{"compound": "Si(100)-(2×1):F with one F per dimer atom", "system": "etch step F2(g) → F (on a further Si and a further Si) + F (on the site's neighbour Si), with the surface's Si-Si parted (the first reaction of F2 near the Si-Si dimer bond of (*Si)2(*SiF)SiF; biaxially strained by -2%), 1.14 nm² cell", "method": "r2SCAN+rVV10", "remark": "this method missed its lab check on barriers; another bond may react more easily; no saddle was found", "activation energy relative to the start of the reaction path [eV]": 0.00}
{"compound": "methylated amorphous SiO2 (a model of SiOCH), with 2.8 Si-CH3 and 1.4 OH per nm²", "system": "reaction phenol → OPh* + H* (by O-H scission, opening one of the surface's Si-O bonds), 1.45 nm² cell", "method": "r2SCAN+rVV10", "remark": "this method missed its lab check on barriers; one patch of a glass that a learned potential made; the slab may have a lower form", "Ea from the adsorbed state [eV]": 1.17, "transition-state energy referenced to the reactants at infinite separation [eV]": 0.34}